First-principles data

Within ωB97M-V/SMD//B3LYP-D4 with no outer waters, aqueous [CeCl(OH)(H2O)6]²⁺ (dodecahedral, singlet) is found to have a Wiberg bond order of the Ce–Cl bond of 0.91, a WBI(Ce–OH) of 1.37, a minimum Ce–water Wiberg bond order of 0.35 and a maximum cerium–water bond order (Wiberg) of 0.38.
aqueous-phase [CeCl2(H2O)6]2+ (square antiprismatic, singlet) was studied in ωB97M-V/SMD//B3LYP-D4 with no outer waters, where its Wiberg bond order of the Ce–Cl bond equals 1.06, its minimum Ce–water Wiberg bond order equals 0.39 and its maximum cerium–water bond order (Wiberg) equals 0.42.